formula	space group	system	method	result
AgMgBa	P4/nmm, #129	-	DFT-HSE06	calculated band gap 0.00 eV
Mg4TeSeS10	P-1	at 3 GPa	DFT-PBEsol	mean density of states in a window of roughly ±0.4 eV centred on EF 0.195 states/eV per atom
CuLaMg₂Ba	P4/mmm, #123	-	AM05	calculated band gap 0.00 eV
Ag2LaSbTe3S	Pm	-	DFT-r2SCAN	ρ 6.407 g cm⁻³; average nearest-neighbor distance 2.801 angstrom; cell parameter a 7.619 angstrom; cell parameter along the b axis 4.303 angstrom; c-axis length 7.778 angstrom; angle between the a and c axes of the conventional cell 115.1 deg